Simulation summary

compound; symmetry; case; method; E_vac − E_CBM [eV]; measured
HfO2; Pbcn; (010) face, 11.4 Å thick; HSEsol+SOC; 2.33; HfO2 (phase not stated): electron affinity 2.7 eV